Crystal & Case & Method & Remark & Segregation energy at the most stable site, relative to a substitutional site in bulk Mo (negative = favorable segregation) [eV] \\
\hline
Ti solute at the Σ17 (530)[001] symmetrical tilt GB in bcc Mo & one solute atom per 0.87 nm² & DFT (PBEsol) & the same calculation in r2SCAN missed its lab check & 0.11 \\